{"formula": "bilayer-stepped 4H-SiC(0001), otherwise H-saturated", "case": "reaction SiCl3CH3(g) → SiCl2CH3* + Cl* (dissociative adsorption) at two neighbouring atoms of a step's edge (bare C and bare C), 2.62 nm² supercell", "xc": "r²SCAN+rVV10", "d_Si-C (new bond, final state) [angstrom]": 1.97, "d_Cl-C (new bond, final state) [angstrom]": 1.83}